Calculated properties

RPBE//rev-vdW-DF2 gives the CH3NC(CH2)NCH/Ru(10-11) adsorption system (remark: the same calculation in rev-vdW-DF2 missed its lab check) a formation energy (against CH4(g), NH3(g) and H2(g)) of 5.81 eV. rev-vdW-DF2 predicts that the CHCHC/Mo(110) adsorption system (remark: this method missed its lab check) has a formation energy (against CH4(g) and H2(g)) of 2.13 eV.